crystal  case  method  remark  ΔE_seg (bulk Ru substitutional reference, negative = exothermic segregation) [eV]
Ru (hcp) sigma-7 (21-30)[0001] symmetric tilt boundary containing W  substituting for Ru 2.3 Å from the boundary plane, one solute atom per 0.61 nm²  r2SCAN  this method missed its lab check  -0.25